According to r2SCAN+rVV10, the reaction Si-O + HF → Si-F + H-O of one molecule with one Si-O bond in porous organosilicate glass (SiCOH) with a CH3:Si ratio of 2:3 (Si$_{27}$C$_{18}$O$_{45}$H$_{54}$ model) (at one 1.64 Å bond picked for a low transition state, with the attacked Si bonded to 3 O and 1 C, and the leaving O to 2 Si at an angle of 128° to the bond) (remark: this method missed its lab check on reaction energies; the glass is a bond-switching model) has a reaction Gibbs energy at 25 °C and 1 bar partial pressure of each gas of -0.19 eV, a reaction Gibbs energy at 400 °C and 1 bar partial pressure of each gas of 0.34 eV and a reaction Gibbs energy at 900 °C and 1 bar partial pressure of each gas of 1.00 eV. At the r2SCAN+rVV10 level, the reaction Al-O + H2O → Al-OH + H-O of one molecule with one Al-O bond in HfAl$_{2}$O$_{5}$ in the amorphous state (at one 1.71 Å bond picked for a low transition state, with the attacked Al bonded to 4 O, and the leaving O to 2 Al and 1 Hf at angles of 123° and 128° to the bond) (remark: this method missed its lab check on reaction energies; a learned potential made the glass; other bonds change too; the search is unsure in glasses with a metal; the attacked bond doesn't fully break) shows a reaction Gibbs energy at 25 °C and 1 bar partial pressure of each gas of 0.55 eV, a reaction Gibbs energy at 400 °C and 1 bar partial pressure of each gas of 1.19 eV and a reaction Gibbs energy at 900 °C and 1 bar partial pressure of each gas of 2.02 eV.